DFT results

* conversion of SiF* + H* to HF* + Si* over IrSi(011) with Si termination (b the shortest axis, c the longest): harmonic transition-state theory on r2SCAN+rVV10//rev-vdW-DF2 (remark: the same calculation in rev-vdW-DF2 missed its lab check on barriers) log10 of the forward rate constant in s⁻¹ (200 °C, per site at unit coverages) -8.4, log10 of the forward rate constant in s⁻¹ (300 °C, per site at unit coverages) -4.7, log10 of the forward rate constant in s⁻¹ (400 °C, per site at unit coverages) -2.1, log10 of the backward rate constant in s⁻¹ (300 °C, per site at unit coverages) 9.4
* SiMe3Cl adsorbed on bare C54-TiSi2(001), intact molecule, surface coverage 0.64 nm^-2: r2SCAN+rVV10 (remark: the thin slab distorts; the surface is metastable, as it has a lower form; at best metastable, as a reacted form is lower in r2SCAN+rVV10) deformation energy of the surface 0.05 eV, deformation energy of the adsorbate 0.08 eV, interaction energy of the deformed adsorbate and surface -0.97 eV, nonlocal dispersion term of the adsorption energy -0.39 eV
* InGaZnO4 (amorphous), Zn atom (bonded to 4 O at 1.96 to 2.08 Å), defect-free, melt-quenched sample 5: r2SCAN with semicore states (remark: such values missed their lab check; a learned potential made the glass) quadrupole coupling C_Q of ⁶⁷Zn -20.1 MHz
* otherwise H-covered Si(110), reaction GeH3* + H* → GeH2* + H2(g) (elimination from an adsorbed fragment; the group's H leaves with the other site's H) at two bonded surface atoms (Ge-GeH3 and Ge-H), 1.25 nm² cell: r2SCAN+rVV10 (remark: not checked against measurements; may be too high, as the path was followed without spin; the path's product lies well above the lowest) reverse barrier (from the adsorbed products) 0.23 eV